DFT (r2SCAN) predicts that As2 Ga3 In3 Sb4 in C222, No. 21 (superlattice with 2/2 periodicity) has a mean nearest-neighbour (NN) distance of indium for a coordination number of 6 of 3.024 Å.